| formula | case | method | remark | surface density of contacts between the film's N and the electrode's Ru [per nm²] | shortest distance from a film nitrogen atom to an electrode ruthenium atom [Å] | mean contact distance d(N_film–Ru_electrode) [Å] | surface density of contacts between the film's Al and the electrode's Ru [per nm²] | shortest distance from a film aluminum atom to an electrode ruthenium atom [Å] | mean contact distance d(Al_film–Ru_electrode) [Å] |
|---|---|---|---|---|---|---|---|---|---|
| a shorted capacitor of wurtzite Al0.86B0.14N (0001) between Ru(0001) electrodes | 8 cation planes thick, ordered alloy with zigzag chains of the rarer cation, hcp Ru strained to fit the film, single domain, at the interface that the polarization points away from | r2SCAN+rVV10 | not checked against measurements; an interface reacted | 17.9 | 2.14 | 2.25 | 19.7 | 2.76 | 2.91 |